First-principles data

Crystal & Symmetry & System & Functional & Remark & Result \\
\hline
HfPdAgSi₂ & I4̄m2, #119 & - & PBEsol & - & lowest zone-centre optic mode frequency (negative when imaginary) 66.33 cm^-1; phonon-induced electrical resistivity parallel to the basal plane at 300 K 27.85 μΩ-cm; phonon contribution to the c-axis resistivity at 300 K 24.30 μΩ-cm; λep 0.483; mean free path le of conduction electrons at 300 K 6.307 nm \\
AuCu5 & P-62m & on the lattice of AuZn5 & PBEsol & - & lowest zone-centre optic mode frequency (negative when imaginary) 71.54 cm^-1 \\
Y₂Sc₂Se₃S & Pm, #6 & -3% biaxial strain in (001), no Poisson relaxation & PBEsol & - & calculated VBM–CBM gap 0.00 eV \\
dehydroxylated pyrophyllite (Al2Si4O11) & P-1 & - & SCAN+rVV10 & - & formation energy -3.17 eV/atom \\
TaZrCN & P6₃mc, #186 & constrained to the TaNbCN lattice & r2SCAN+SOC & - & density of states N(E) averaged over approximately EF ± 0.2 eV 0.230 states/eV per atom \\
MgCd₂WO₆ & R3, #146 & constrained to the MgZn₂WO₆ lattice & PBEsol & - & mean nearest-neighbour (NN) spacing 1.950 Å; Cd-site bond distance averaged over the first neighbor shell 2.295 Å \\
ZnZrF6 & R-3 & - & HISS & - & calculated smallest direct gap 9.886 eV \\
BaCaSbBr & R3̄m, #166 & - & r²SCAN & - & lowest zone-centre optic mode frequency (negative when imaginary) 44.01 cm^-1; direction-averaged lattice contribution to the thermal conductivity at 300 K 1.404 W/(m·K); κL perpendicular to c at 300 K 1.400 W/(m·K); c-axis lattice thermal conductivity at 300 K 1.413 W/(m·K); directionally averaged lattice thermal conductivity at 300 K without isotope scattering 1.409 W/(m·K) \\
ZrTiTa₄Mo₆ & C2/m, #12 & at 7.5 gigapascals & rMS-RPBEl & - & volume 16.1 Å^3/atom \\
LaSc₃S₄ & Pm3̄m, #221 & biaxial ε∥ = -0.75%, (001) plane & MS2 & - & calculated VBM–CBM gap 0.00 eV \\
GaInAsSb & Pmm2, #25 & - & r²SCAN & without LO-TO splitting & maximum zone-center phonon frequency (no LO-TO splitting) 226 cm^-1 \\
Ge4RuP4 & P1 & - & HSE06 & - & lowest zone-centre optic mode frequency (negative when imaginary) 140.3 cm^-1 \\